Simulation summary

DFT (LDA) gives a neutral Al interstitial in PdNiAl3 (P3m1) (30-atom cell) a max. displacement of host atoms of 0.437 Å. DFT (PBEsol) predicts that the neutral Mg self-interstitial in MgGaInO4 (R3m) (28 atoms/cell) has a max. displacement of host atoms of 0.922 Å. PBE+D3(BJ) predicts that a neutral Br interstitial in GaSBr (Pmmn) (24-atom cell) has a max. displacement of host atoms of 1.773 Å. DFT (r2SCAN) gives a neutral vacancy on the O sublattice (next to 1 W) in alpha-tungsten trioxide (P4/ncc) (32 atoms/cell) a max. displacement of host atoms of 0.582 Å. rVV10 predicts that the neutral Te self-interstitial in MoNbTe4 (P-6m2) (24 atoms/cell) has a max. displacement of host atoms of 0.418 Å. DFT (PBEsol) predicts that the neutral S self-interstitial in Pt3S2Se4 (C2/m) (27 atoms/cell) has a max. displacement of host atoms of 0.710 Å. DFT (PBEsol) predicts that neutral interstitial O in Al2In5P7 (R3m) (42 atoms/cell) has a max. displacement of host atoms of 0.418 Å. DFT (PBEsol) gives the neutral Sn self-interstitial in SnSi2Ge3 (P3m1) (24 atoms/cell) a max. displacement of host atoms of 2.161 Å. DFT (r2SCAN) predicts that a neutral H interstitial in AuGa2 (Fm-3m) (24-atom cell) has a max. displacement of host atoms of 0.325 Å. DFT (r2SCAN) predicts that neutral interstitial O in Ti3HfN4 (Pm-3m) (32 atoms/cell) has a max. displacement of host atoms of 0.534 Å. DFT (PBE) predicts that the neutral Mg self-interstitial in magnesium chloride (P42/mnm) (biaxial ε∥ = -1% on (001), 24 atoms/cell) has a max. displacement of host atoms of 1.745 Å. DFT (PBE) gives the neutral O self-interstitial in orthorhombic barium titanate (30 atoms/cell) a max. displacement of host atoms of 0.734 Å. rev-vdW-DF2 predicts that the neutral Mo self-interstitial in MoTaS2Te2 (P-6m2) (24 atoms/cell) has a max. displacement of host atoms of 1.016 Å. DFT (PBEsol) gives a neutral H interstitial in CoNiSi4 (P4/mmm) (24-atom cell) a max. displacement of host atoms of 0.226 Å. DFT (PBE) predicts that a neutral H interstitial in rutile SnO2 (P42/mnm) (24-atom cell) has a max. displacement of host atoms of 0.333 Å. DFT (r2SCAN) predicts that neutral interstitial O in rock-salt magnesium sulfide (32 atoms/cell) has a max. displacement of host atoms of 0.648 Å.